First-principles data

When MnWMoO6 in Pc is calculated with r2SCAN+U, the net spin moment is 0.3 Bohr magnetons per atom.
We ran r2SCAN+U on Ni<sub>2</sub>AsO<sub>4</sub>Cl in I4<sub>1</sub>/amd and found that its volume is 13 Å³ per atom.
When CuCo2O3 in R3m is calculated with r2SCAN+U, the E<sub>f</sub> is -1.0 eV per atom.
We ran r2SCAN+U on Fr2RbCoF6 in Fm-3m and found that its E<sub>f</sub> is -2.7 eV per atom.
We ran r2SCAN+rVV10 on CdB2O4 in C2/c and found that its bulk modulus K is 94 GPa.
We ran PBE on WNiCa<sub>2</sub>O<sub>6</sub> in P2<sub>1</sub>/c and found that its E<sub>f</sub> is -2.3 eV per atom.
We ran r2SCAN+rVV10 on AcScS<sub>3</sub> in Pnma and found that its mean Li half-cell voltage on discharge to 0.05 V is 0.37 V, its capacity for lithium uptake on discharge to 0.05 V is 291 mAh/g and its volume expansion on discharge to 0.05 V vs. Li metal is 45 %.
When AgBa2GaO4 in P4/mmm is calculated with r2SCAN, the net spin moment is 0.0 Bohr magnetons per atom.